{"compound": "BiSbSeTe2", "system": "Sn substituting for Sb in a sheet, 1 in 7", "method": "PBEsol", "remark": "doubtful", "ionization energy [eV]": 4.9}